DFT results

Formula; Space group; Theory; Relative change in magnetic moment per unit volumetric strain, (dM/M)/(dV/V); Hydrostatic bulk modulus [GPa]
CrAlSi; Fdd2; r2SCAN; 1.03; 168